Simulation summary

Task: estimate the DFT (r2SCAN) result for Na3As-type K3As (space group P63/mmc).
Answer: lowest optical phonon frequency at Γ (imaginary shown as negative) 50.58 cm^-1

Task: estimate the PET-OMAD-S (machine-learned potential) result for Ti2Hf2O (space group P4/mmm).
Answer: lowest optical phonon frequency at Γ (imaginary shown as negative) 122.9 cm^-1

Q: What does SevenNet-l3i5 (machine-learned potential) give for TlMgLiF4 (space group I4mm)?
A: The lowest optical phonon frequency at Γ (imaginary shown as negative) is 16.44 cm^-1.

Task: estimate the DFT (PBEsol) result for Ni5V (space group C2/m) (+1.5% strain applied along the [001] axis).
Answer: lowest optical phonon frequency at Γ (imaginary shown as negative) 183.0 cm^-1